Calculated properties

| crystal | case | method | result |
|---|---|---|---|
| gas-phase reaction IrCp(C2H4)(CO) → IrCp(C2H4) + CO | - | PBE0-D3(BJ) | Ir-C bond length to the leaving ligand in the reactant 1.817 Å; Wiberg-Mayer bond order to the leaving group (total) 1.22; relaxed force constant of the dissociating bond 467 N/m; net Bader charge on the leaving group in the reactant -0.21 e; bond snapping energy (electronic, unrelaxed fragments) 347 kJ mol⁻¹ |
| gas-phase reaction Ir(thd)(C2H4)2 → Ir(thd)(C2H4) + C2H4 | thd: 2,2,6,6-tetramethyl-3,5-heptanedionato | PBE0-D3(BJ) | Ir-C bond length to the leaving ligand in the reactant 2.089 Å; Wiberg-Mayer bond order to the leaving group (total) 1.25; net Bader charge on the leaving group in the reactant -0.12 e; bond snapping energy (electronic, unrelaxed fragments) 321 kJ mol⁻¹ |